First-principles data

Task: estimate the DD-PBE0 on HSE06 geometries result for the titanium–oxygen complex (Ti_{Si}–O_{i}) in 4H-SiC (4H polytype, charge +1, spin 1/2, on the quasi-cubic site of Si, about Cs symmetry, nucleus: Si with 4 C at 1.84 to 1.88 Å, 1.84 Å from the atom with the most spin, mean of 2 alike) (remark: the isotropic part lacks core polarization).
Answer: isotropic ²⁹Si hyperfine coupling a 20.9 MHz and axial ²⁹Si hyperfine coupling b (A∥ = a + 2b) -0.63 MHz